| Formula | System | Theory | Remark | Intrinsic-atomic-orbital (IAO) charge of In (ground state) [e] |
|---|---|---|---|---|
| non-crystalline Al2O3 layer over a non-crystalline In3GaZn2O8 underlayer | In atom (bonded to 6 O at 2.11 to 2.31 Å; 1.1 Å into the amorphous In3GaZn2O8 from the interface) in a stack | HSE | one small model of the interface | 1.23 |
| pseudomorphic In0.5Ga0.5As on InP(001) | In atom (bonded to 2 P at 2.55 Å and 2 As at 2.62 Å; 0.8 Å into the InP from the interface) in a stack | HSE | one small model of the interface; the alloy is an ordered stand-in | 0.28 |
| non-crystalline HfO2 layer over a non-crystalline In3GaZn2O8 underlayer | In atom (bonded to 5 O at 2.06 to 2.25 Å; 4.7 Å into the amorphous In3GaZn2O8 from the interface) in a stack | HSE | one small model of the interface | 1.25 |
| non-crystalline Al2O3 layer over a non-crystalline InGaZnO4 underlayer | In atom (bonded to 4 O at 2.05 to 2.18 Å and 1 N at 2.19 Å; bonded to the added N; 1.0 Å into the amorphous InGaZnO4 from the interface) at an O vacancy with added N (charge +2; spin moment 1 μB; 2.6 Å into the amorphous InGaZnO4 from the interface) in a stack | HSE | one small model of the interface; includes a wider rearrangement of the stack; atoms move off their sites | 1.21 |
| non-crystalline HfO2 layer over a non-crystalline InGaZn4O7 underlayer | In atom (bonded to 6 O at 2.12 to 2.41 Å; 6.0 Å into the amorphous InGaZn4O7 from the interface) in a stack | HSE | one small model of the interface | 1.08 |
| amorphous SiO2 on amorphous InGaZnO4 | In atom (bonded to 6 O at 2.11 to 2.26 Å; 2.5 Å from the defect's centre; 6.5 Å into the amorphous InGaZnO4 from the interface) at an O vacancy with added H (charge +3; 6.3 Å into the amorphous InGaZnO4 from the interface) in a stack | HSE | one small model of the interface; includes a wider rearrangement of the stack; atoms move off their sites; the passivant doesn't stay bonded at the defect | 1.20 |
| overlayer of HfO2 on (001)-oriented InAs terminated by indium atoms | In atom (bonded to 4 As at 2.64 to 2.66 Å; 6.6 Å into the InAs from the interface) in a stack | HSE | one small model of the interface | 0.26 |
| Al2O3/In0.5Ga0.5As(110) | In atom (bonded to 4 As at 2.61 to 2.62 Å; 7.1 Å into the In0.5Ga0.5As from the interface) in a stack | HSE | one small model of the interface; the alloy is an ordered stand-in | 0.24 |
| non-crystalline HfO2 layer over a non-crystalline In2O3 underlayer | In atom (bonded to 4 O at 2.02 to 2.06 Å; 3.6 Å from the defect's centre; 2.7 Å into the amorphous In2O3 from the interface) at an O vacancy with added 2 H (charge +4; 0.3 Å into the amorphous In2O3 from the interface) in a stack | HSE | one small model of the interface; includes a wider rearrangement of the stack; atoms move off their sites; the passivant doesn't stay bonded at the defect | 1.28 |
| non-crystalline HfO2 layer over a non-crystalline InGaZnO4 underlayer | In atom (bonded to 5 O at 2.08 to 2.18 Å; 2.6 Å from the defect's centre; 4.5 Å into the amorphous InGaZnO4 from the interface) at an O vacancy (charge 0; 5.2 Å into the amorphous InGaZnO4 from the interface) in a stack | HSE | one small model of the interface | 1.15 |
| non-crystalline HfO2 layer over a non-crystalline InGa3Zn2O8 underlayer | In atom (bonded to 5 O at 2.04 to 2.19 Å; 3.1 Å from the defect's centre; 3.4 Å into the amorphous InGa3Zn2O8 from the interface) at C on O's site with added H (charge +4; spin moment 1 μB; 1.0 Å into the amorphous InGa3Zn2O8 from the interface) in a stack | HSE | one small model of the interface; includes a wider rearrangement of the stack; atoms move off their sites; a lower structure may be missing | 1.26 |